{"compound": "MoO2(acac)2* to MoO(acac)2* + O* conversion on the (110) surface of molybdenum precovered with 4.6 hydrogen atoms per nm²", "system": "1.75 nm² cell, acac: acetylacetonate", "method": "r2SCAN+rVV10//rev-vdW-DF2", "remark": "the same calculation in rev-vdW-DF2 missed its lab check on clean surfaces' barriers; it binds differently on the clean surface", "ΔΔE_TS (covered − clean, each vs. gas phase) [eV]": 0.07}
{"compound": "reaction Ir(C2H4)2(Cp)* → Ir(C2H4)2* + (Cp)* on Ir(111) precovered with 5.0 O per nm²", "system": "1.61 nm² of surface per periodic cell", "method": "rev-vdW-DF2", "remark": "this method missed its lab check on clean surfaces' barriers; the clean surface's value is doubtful; the saddle is mainly another motion than the bond's breaking", "ΔΔE_TS (covered − clean, each vs. gas phase) [eV]": 0.48}